Simulation summary

* gas-phase dissociative ionization e⁻ + Y(vinyl)Cl2 → YCl2 + C2H3⁺ + 2 e⁻: ωB97M-V//ωB97X-D3(BJ) (remark: not checked against measurements) thermochemical threshold Eth(0 K) 12.04 eV
* gas-phase dissociative electron attachment e⁻ + RuCp → Ru⁻ + Cp: r2SCAN-D4//ωB97X-D3(BJ) (remark: not checked against measurements; an atom's spin-orbit lowering may be too small) thermochemical threshold Eth(0 K) 2.28 eV
* SiCl3⁺ + NSi2H6 + 2e⁻ channel in electron ionization of gas-phase SiCl3(NSi2H6): CCSD(T)//ωB97X-D3(BJ) (remark: not checked against measurements) thermochemical threshold Eth(0 K) 12.89 eV
* the gas-phase dissociative ionization e⁻ + BMeI2 → BI2 + CH3⁺ + 2 e⁻: PBE0-D3(BJ)//ωB97X-D3(BJ) (remark: not checked against measurements) thermochemical threshold Eth(0 K) 14.26 eV
* the gas-phase ion-pair formation e⁻ + GeCl2(NEt2) → GeCl(NEt2)⁺ + Cl⁻ + e⁻: r2SCAN-D4//ωB97X-D3(BJ) (remark: not checked against measurements) thermochemical threshold Eth(0 K) 6.60 eV
* reaction Mo(C4H6)(CO)4(g) + e⁻ → Mo(C4H6)(CO)3(g) + CO⁺(g) + 2e⁻, ligand: butadiene: r2SCAN-D4//ωB97X-D3(BJ) (remark: not checked against measurements) thermochemical threshold Eth(0 K) 15.26 eV
* gas-phase ion-pair dissociation e⁻ + SnCl2 → SnCl⁺ + Cl⁻ + e⁻: B2GP-PLYP-D3(BJ)//ωB97X-D3(BJ) (remark: not checked against measurements) thermochemical threshold Eth(0 K) 7.52 eV
* gas-phase dissociative ionization e⁻ + AlH(NEtMe) → AlH⁺ + NEtMe + 2 e⁻: r2SCAN-D4//ωB97X-D3(BJ) (remark: not checked against measurements) thermochemical threshold Eth(0 K) 10.61 eV
* dipolar dissociation (DD) channel e⁻ + Mg(OH)2 → [OH]⁻ + [Mg(OH)]⁺ + e⁻ (gas phase): ωB97M-V//ωB97X-D3(BJ) (remark: not checked against measurements) thermochemical threshold Eth(0 K) 10.32 eV
* gas-phase ion-pair formation e⁻ + Ru(CO)4(PMe3) → Ru(CO)4⁻ + PMe3⁺ + e⁻: PBE0-D3(BJ)//ωB97X-D3(BJ) (remark: not checked against measurements) thermochemical threshold Eth(0 K) 7.67 eV
* SnHI⁻ formation by electron attachment to gas-phase SnH2I with loss of a neutral hydrogen atom: PBE0-D3(BJ)//ωB97X-D3(BJ) (remark: not checked against measurements) thermochemical threshold Eth(0 K) -0.02 eV
* dissociative electron capture by gaseous SiF3(OH) to give SiF2(OH) + F⁻: CCSD(T)//ωB97X-D3(BJ) (remark: not checked against measurements) thermochemical threshold Eth(0 K) 3.76 eV